DFT results

formula  space group  system  functional  remark  result  observed
intermetallic Ru3CoAgAl4  No. 42  +1.2% (001) biaxial strain  PBEsol+DMFT  -  largest paramagnetic-state d-shell local moment at long times 1.473 μ_B; instantaneous d-shell moment (maximum over sites) 1.814 μ_B; mass enhancement factor 2.258  -
bcc Nb  -  +1.6% (110) biaxial strain  hybrid DFT (HSE06)  -  mean density of states in a window of roughly ±0.2 eV centred on E_F 1.238 states/eV per atom; mean Fermi velocity ⟨v_F⟩ 6.590 10⁵ m/s; total energy per atom referenced to zero strain -0.174 meV per atom; direction-averaged in-plane stress σ_ip (positive for tension) -1.174 GPa  -
intermetallic VFe6Ni7  No. 123  -  PET-OMat-S (machine-learned potential)  -  arithmetic mean of the Voigt and Reuss shear moduli 83.46 GPa; VRH-averaged elastic modulus E 215.7 GPa; C11 324.1 GPa; C12 34.53 GPa; C13 141.3 GPa; C33 285.9 GPa  -
intermetallic ZrRhAl5  No. 123  -  DFT-PBEsol  -  volume 16.7 Å^3/atom  -
bromellite (BeO)  -  strained +3.6% in shear between [11-20] and [1-100]  hybrid DFT (HSE06)  -  computed electronic band gap 9.55 eV  unstrained BeO (P63mc): band gap = 10.4 eV
LaNiAs2 (lanthanum nickel arsenide)  No. 129  biaxially strained by +2% in the (001) plane, cell otherwise fixed  hybrid DFT (HSE06)  -  mean density of states in a window of roughly ±0.2 eV centred on E_F 0.381 states/eV per atom; total energy per atom referenced to zero strain 10.40 meV per atom; direction-averaged in-plane stress σ_ip (positive for tension) 3.922 GPa  -
Sn2SeTe  Cm  -  r2SCAN+rVV10  -  directionally averaged hole effective mass (harmonic mean) 0.162 m_0; median ħω of optical transitions 2.484 eV  -
NaDyO2 (sodium dysprosium oxide)  No. 166  -  SevenNet-0 (machine-learned potential)  -  E_form -2.84 eV per atom  -
intermetallic CrRuFeGa  No. 216  -  DFT (r2SCAN)  -  magnetization M 0.78 Bohr magnetons per atom  -
B7N4P3  No. 119  +2% uniaxial strain parallel to [100]  DFT (r2SCAN)  -  volume 8.3 Å^3/atom  -
C24H14N2O2Te2  No. 14  -  revTPSS  doubtful  directionally averaged hole effective mass (harmonic mean) 4.471 m_0  -
Sr2ZrTiO6 (strontium zirconium titanium oxide)  No. 14  cell parameters taken from Sr2ZrSnO6  MS1  -  computed smallest valence-to-conduction band gap at the same k-point 3.017 eV  -